formula  space group  method  energy separation between the two highest valence bands [eV]
Ba3Sc2O5Te  P4/mmm  DFT (r2SCAN)  0.00
copper lead phosphide (Cu₄PbP₁₀)  R3m  DFT (r2SCAN)  0.03
Na₅AuO₅C  Pmm2  DFT (r2SCAN)  0.05
C₁₆H₁₅BrN₂S₂  P1̄  r²SCAN+rVV10  0.03